{"compound": "Cu3FeSb4Te4", "space_group": "Pm", "method": "PBEsol", "remark": "not the ground state", "mean separation ⟨d⟩ between copper and its 4 closest neighbors [angstrom]": 2.526, "mean separation ⟨d⟩ between iron and its 4 closest neighbors [angstrom]": 2.491}
{"compound": "Ag4CuNiAl2Te8", "space_group": "C2", "method": "PBEsol", "mean separation ⟨d⟩ between copper and its 4 closest neighbors [angstrom]": 2.518, "mean separation ⟨d⟩ between nickel and its 4 closest neighbors [angstrom]": 2.448}
{"compound": "AgCuLi3O4", "space_group": "Cm", "method": "PBEsol", "mean separation ⟨d⟩ between copper and its 4 closest neighbors [angstrom]": 1.909, "mean separation ⟨d⟩ between silver and its 4 closest neighbors [angstrom]": 2.043}
{"compound": "Cu2MgSiSTe3", "space_group": "Cm", "method": "PBEsol", "mean separation ⟨d⟩ between copper and its 4 closest neighbors [angstrom]": 2.487}
{"compound": "Sr4Cu3NiGe2Si2", "space_group": "Fmm2", "method": "r²SCAN", "mean separation ⟨d⟩ between copper and its 4 closest neighbors [angstrom]": 2.490}
{"compound": "Zn2Ag3CuSi2S8", "space_group": "C2", "method": "HSE06", "mean separation ⟨d⟩ between copper and its 4 closest neighbors [angstrom]": 2.371, "mean separation ⟨d⟩ between silver and its 4 closest neighbors [angstrom]": 2.561}
{"compound": "Hf2AgCu3P4", "space_group": "Cm", "method": "r²SCAN", "mean separation ⟨d⟩ between copper and its 4 closest neighbors [angstrom]": 2.373, "mean separation ⟨d⟩ between silver and its 4 closest neighbors [angstrom]": 2.451}
{"compound": "YCuSe2", "space_group": "P2/m", "method": "r²SCAN", "mean separation ⟨d⟩ between copper and its 4 closest neighbors [angstrom]": 2.459}